[LDA] layered hexagonal ZnO doped with 25 cat% Cd, held flat, pinned to the wurtzite polymorph's (0001) surface mesh, biaxial in-plane strain of -3%, cation disorder from a single Zn₃₆Cd₁₂O₄₈ SQS (remark: not checked against measurements): energy relative to the wurtzite film = 343.0 meV per formula unit
[ωB97M-V/SMD//B3LYP-D4] aqueous cleavage of the Si-Sb bond of Si(OH)3-SbH2 (a cluster model of antimony-doped silicon) by HF, extra explicit waters: 3, etchant: 1 M, mechanism: associative (remark: this method missed its lab check): electronic energy of the entrance-channel complex relative to the separated-reactant asymptote = -30.6 kJ mol⁻¹, E_elec rel. to isolated reactants (TS1, Si-F formation, 2 × H transfer) = -6.5 kJ mol⁻¹, ΔE_elec of the first intermediate (adduct) vs. separated reactants = -32.7 kJ mol⁻¹, electronic energy of the second transition state (Si–Sb bond breaking) with respect to the isolated reactants = -23.1 kJ mol⁻¹, electronic energy of the second intermediate (bond cleaved, new group on the central atom) relative to the separated reactants = -40.1 kJ mol⁻¹, electronic energy ΔE of the third TS (transfer of H) measured from the isolated reactants = -36.0 kJ mol⁻¹
[rev-vdW-DF2] unmodified copper (100), ordered monolayer of the phosphonic acid C11H23O3P (R-PO(OH)2 → RPO3H* + ½ H2, R = undec-10-enyl), molecules packed at 5.26 per nm², 2 to a cell (remark: this kind of calculation missed its lab check; a proton has passed between the heads, so the equation gives their average form): monolayer thickness (top atom of the uncoated surface to top atom of the molecules, excluding H) = 15.9 angstrom
[HSE06 ΔSCF on r²SCAN+rVV10 geometries] bare a-InGaZnO₄, N atom (in C10H30N5Ta; bonded to 2 C and Ta, and to Ga of the surface; one of 2 alike) of reacted Ta(NMe2)5 (split into C8H24N4Ta (on Ga and O) and C2H6N (on Ga)), surface concentration Γ = 0.86 nm⁻² (remark: not checked against measurements; one small patch, and a learned potential made the glass; other products may be lower): N 1s binding energy shift with respect to N bonded to 2 C and Ta in gaseous pentakis(dimethylamido)tantalum, average of 5 such atoms = 1.41 eV
[transition-state theory with Eckart tunneling on PBE0-D3(BJ)//ωB97X-D3(BJ)] homogeneous gas-phase protolytic reaction between Ru(NH₂)Cl₃ and NH₃ producing Ru(NH₂)₂Cl₂ and HCl (remark: the same calculation in ωB97M-V missed its lab check on rates; the pair may be trapped as a complex): log10 of the high-pressure-limit rate constant (cm³ molecule⁻¹ s⁻¹) at 100 °C = -14.6, log10 of the high-pressure-limit rate constant (cm³ molecule⁻¹ s⁻¹) at 200 °C = -14.4, log10 of the high-pressure-limit rate constant (cm³ molecule⁻¹ s⁻¹) at 300 °C = -14.3, log10 of the high-pressure-limit rate constant (cm³ molecule⁻¹ s⁻¹) at 400 °C = -14.1
[LAK ΔSCF on r²SCAN geometries] amorphous multicomponent oxide with In, Ga and Zn cations in a mole ratio of 4:1:1, O atom (neighbours In at 2.03 Å (which has 5 O), In at 2.12 Å (5 O), In at 2.16 Å (5 O); 2.71 Å from the defect) at an O vacancy holding one H (charge +1; as H on metal; the missing O was bonded to 3 In; nearest metals In at 2.1 Å, In at 2.3 Å, In at 2.5 Å, In at 3.1 Å and In at 3.2 Å) (remark: not checked against measurements; a learned potential made the glass; without the cell's charged background, about 0.2 eV higher per unit of positive charge): core-electron binding energy shift ΔCEBE of O 1s from the O mean in the defect-free film = -0.46 eV
[optB88-vdW//rev-vdW-DF2] surface reaction SiH(ads) → H(ads) + Si(ads) on Rh(100) (remark: not checked against measurements): ΔEr (each adsorbed species calculated separately) = -0.19 eV
[rev-vdW-DF2] H-terminated Si(100)-(2×1) (one H per dimer atom), band of the antisymmetric C-H stretch of CH3 bonded to N (mixed with the antisymmetric C-H stretch of CH3 bonded to C; the higher in wavenumber of 2 such; 2 modes per cell) at the reacting site after the step Si-H* + Mo(NtBu)2(NMe2)2 → Si-Mo(NtBu)2(NMe2)* + HNMe2, A_cell = 1.2 nm² (remark: the product may have lower forms): mean harmonic wavenumber weighted by IR intensity = 3027 cm-1
[ωB97X-D3(BJ)] intermediate minimum on the potential energy surface for the gas-phase ligand exchange W(CH₃)₆ + Zn(C₂H₅)₂ → W(C₂H₅)(CH₃)₅ + Zn(C₂H₅)(CH₃), singlet spin state, old bonds retained alongside the new: distance between the Zn and C atoms that become bonded in the reaction = 2.17 angstrom, Zn–C Mayer BO (bond made in the reaction) = 0.38
[r²SCAN+rVV10//rev-vdW-DF2] solid MoSn(tBu)2(C5H5)(Me)(CO)3, molecular crystal, space group C2/c, 4 formula units per primitive cell (remark: the same calculation in rev-vdW-DF2 missed its lab check on differences between like compounds): magnitude of the static lattice energy (vibrations neglected) = 129.9 kJ mol⁻¹, enthalpy of sublimation at 298 K, estimated as the static sublimation energy minus 2RT = 124.9 kJ mol⁻¹
[rev-vdW-DF2] bare β-Mo2N(001), ordered monolayer of the phosphonic acid C8H19O3P (R-PO(OH)2 → RPO3H* + ½ H2, R = octyl), 3.69 molecules per nm², 2 per cell (remark: not checked against measurements; r2SCAN+rVV10's magnetism here may be an artefact): bare-substrate work function = 4.14 eV
[rev-vdW-DF2//r²SCAN+rVV10] NO on Cl-terminated Si₀.₅Ge₀.₅(100)-(2×1), with one Cl per dimer atom, coverage 0.82 per nm², reacted: its N on 1 Ge and 1 Si, its O on 1 Si, inserted into a surface bond, and in the surface 2 Ge-Si bonds opened (remark: not checked against measurements; one random arrangement of the alloy; other products may be lower): E_ads for reactive adsorption from the gas phase (negative if exothermic) = -1.02 eV
[r²SCAN on r²SCAN+rVV10 geometries] amorphous HfO2 with 6.7 F per nm², As atom (bonded to 3 H, and to Hf of the surface) of intact adsorbed AsH3, coverage 0.84 per nm² (remark: one small patch, and a learned potential made the glass; the surface is metastable, as it has a lower form; a bond of the surface opens): ground-state Bader charge of As = 0.71 e, atoms-in-molecules (AIM) charge on As with the core vacancy present and its charge counted = 0.55 e, number of electrons gained by the adsorbate on core-hole formation from Bader analysis, which overestimates the charge transfer = 0.15
[PBE0-D3(BJ)//ωB97X-D3(BJ)] ligand redistribution HfHCl₃(g) + SiH₄(g) → HfH₂Cl₂(g) + SiH₃Cl(g) (remark: not checked against measurements; the saddle lies below the separated products): ΔH‡(298 K) relative to separated reactants on the singlet surface = 90.2 kJ mol⁻¹
[PBEsol ΔSCF on HSE06 geometries] amorphous Al2O3 on amorphous InGaZn4O7, O atom (bonded to 2 Al at 1.77 to 1.88 Å and 1 Ga at 1.85 Å; 4.7 Å from the defect's centre; 0.5 Å into the amorphous Al2O3 from the interface) at an O vacancy (charge 0; 1.4 Å into the amorphous InGaZn4O7 from the interface) in a stack (remark: atoms' shifts narrowly missed their lab check; one small model of the interface): ΔEB(O 1s) referenced to the average line position inside the a-Al₂O₃ layer without the defect = 0.63 eV, initial-state component of the O 1s binding-energy shift, referenced to the average peak position inside the pristine a-Al₂O₃ = 0.95 eV, final-state shift ΔEFS(O 1s) vs. the mean line inside a-Al₂O₃ without the defect = -0.32 eV
[PBEsol on HSE06+D3(BJ) geometries] amorphous HfO2 on monolayer MoS2, O vacancy (charge +2; 4.2 Å into the amorphous HfO2 from the interface; nearest its centre are O at 1.8 Å, Hf at 2.3 Å and Hf at 2.4 Å) in a stack (remark: atoms' shifts narrowly missed their lab check; one small model of the interface): defect-induced initial-state O 1s CLS of a single atom at 2.8 Å from the centre of the defect = 0.15 eV, defect-induced initial-state O 1s CLS of a single atom at 2.9 Å from the centre of the defect = 0.39 eV, defect-induced initial-state O 1s binding-energy shift averaged over 3 atoms 3.1 Å from the defect center (lower-valued of 2 site types at that distance) = 0.28 eV, defect-induced initial-state O 1s binding-energy shift averaged over 2 atoms 3.1 Å from the defect center (higher-valued of 2 site types at that distance) = 0.35 eV, defect-induced initial-state O 1s CLS of a single atom at 3.2 Å from the centre of the defect = 0.39 eV, defect-induced initial-state Hf 4f CLS of a single atom at 3.3 Å from the centre of the defect = 0.27 eV
[binary-encounter-Bethe (BEB) theory on G0W0 levels//ωB97X-D3(BJ)] gaseous W(NH2)2, name: diamidotungsten (remark: not checked against measurements; a ground state's spin is unsure): total electron-impact ionization cross section at the peak = 13.1 Å², electron impact energy at maximum σ_ion = 66 eV
[transition-state theory with Eckart tunneling on PW6B95-D3(BJ)//ωB97X-D3(BJ)] ligand redistribution InCl₃(g) + BBr₃(g) → InBrCl₂(g) + BBr₂Cl(g) (remark: not checked against measurements; overstated, as the saddle lies below the reactants): log10 of the high-pressure-limit rate constant (cm³ molecule⁻¹ s⁻¹) at 100 °C = -12.2, log10 of the high-pressure-limit rate constant (cm³ molecule⁻¹ s⁻¹) at 200 °C = -12.8, log10 of the high-pressure-limit rate constant (cm³ molecule⁻¹ s⁻¹) at 300 °C = -13.2, log10 of the high-pressure-limit rate constant (cm³ molecule⁻¹ s⁻¹) at 400 °C = -13.4
[PBEsol on rescaled r²SCAN geometries] ditantalum nitride (P-3m1), free-standing wire, 0.44 nm across and running along [10-10],, wire stoichiometry Ta₄N₂, 6 atoms in the 1D unit cell, temperature 300 K, axial current flow (remark: not checked against measurements; functionals differ widely on its moments): ballistic conductance at E − EF = -0.2 eV = 4.11 G₀, ballistic conductance at E − EF = -0.1 eV = 4.04 G₀, ballistic conductance at E − EF = +0.1 eV = 4.15 G₀, ballistic conductance at E − EF = +0.2 eV = 2.16 G₀
[r2SCAN] 3C-silicon carbide (F-43m), Si-site Y (Y(Si)), charge state q = 0, spin S = 1/2: Y self-force constant along the softest principal axis = 18.1 eV/Å², on-site IFC of Y (intermediate axis) = 18.1 eV/Å², largest eigenvalue of the on-site force-constant matrix of Y = 22.4 eV/Å²
[HSE06] α-quartz germanium oxide, vacancy–Hf complex (V(O)–Hf(Ge)), minimum-energy configuration at every charge state (remark: not checked against measurements): lowest eigenvalue of the elastic dipole tensor in charge state +2, with the Fermi level at the VBM (positive for lattice expansion) = -4.2 eV, elastic dipole tensor, middle principal component, q = +2, EF at VBM, positive if the defect expands the lattice = -0.4 eV, largest principal value of the elastic dipole tensor in charge state +2 with the Fermi level at the VBM (positive for lattice expansion) = 8.5 eV
[r²SCAN with a full core hole] amorphous multicomponent oxide with In, Ga and Zn cations in a mole ratio of 5:1:6, O atom (neighbours In at 2.06 Å (which has 5 O), In at 2.07 Å (6 O), In at 2.11 Å (6 O)), quenched structure 6, no defects, broadening of 1 eV, energy axis shifted so the ZnO peak matches experiment (remark: such values missed their lab check; a learned potential made the glass): leading-edge position of the O K-edge XAS at σ_abs = 0.25 Mb = 531.37 eV, spectral centroid Ec of the oxygen K-edge absorption in the range 528 to 548 eV = 538.48 eV, energy of the 1st of 3 peaks in the oxygen K-edge X-ray absorption spectrum = 532.7 eV, O K-edge photoabsorption peak location (no. 2 of 3) = 537.4 eV, O K-edge XANES peak position (peak 3 of 3) = 545.3 eV
[PBEsol on r²SCAN geometries] In substituting for Ta in amorphous Ni₅₀Ta₅₀, averaged over the different sites (remark: not checked against measurements; a learned potential made the glass; only 2 sites gave a value): E_f of the substitutional defect relative to bulk In and bulk Ta = 0.41 eV
[ωB97X-D3(BJ)] gaseous Ta(SiF2CH3)(CH3)2Cl2: molecular dipole moment = 3.12 D